DFT results

r²SCAN run on Mg2Ni3IrSi4 (#115) finished: width of the energy range where the principal components of Re ε differ in sign = 0.00 eV, avg. Im ε_inter for λ from 800 to 2500 nm = 37
r²SCAN run on ordered VW2.5Mo2.5 (#12) finished: width of the energy range where the principal components of Re ε differ in sign = 0.00 eV, avg. Im ε_inter for λ from 800 to 2500 nm = 31
r²SCAN run on BaPt2In9 (P6/mmm) finished: width of the energy range where the principal components of Re ε differ in sign = 0.00 eV, avg. Im ε_inter for λ from 800 to 2500 nm = 56
r²SCAN run on ZrPt4Al3 (#166) finished: width of the energy range where the principal components of Re ε differ in sign = 0.00 eV, avg. Im ε_inter for λ from 800 to 2500 nm = 41